r2SCAN on r2SCAN+rVV10 geometries gives an N atom (in F4H3MoN2; bonded to H, N and Mo) of the adsorbed product of the step N-MoF5* + N2H4 → N-MoF4(NHNH2)* + HF (earlier: MoF6 binds at N-H and loses F as HF) on β-Si3N4(0001) with 6.0 NH2 and 6.0 NH per nm² (coverage 0.67 per nm²) (remark: the product may have lower forms; less sure, as electrons probably drifted into a level that the hole pulls down) a N Bader charge (core-hole state, incl. hole charge) of -0.90 e and a gain in QTAIM electron population of the adsorbate due to the core hole (exaggerates the charge transfer) of 0.30.